{"formula": "LaRuI", "sg": "P63/mmc, hexagonal", "xc": "r²SCAN+rVV10", "maximum local magnetic moment [Bohr magnetons]": 0.52, "magnetisation μ_0M [T]": 0.06, "modulus of the electron spin polarization P(E_F) [%]": 36, "E(lowest non-FM order) − E(FM) [meV per magnetic atom]": -1}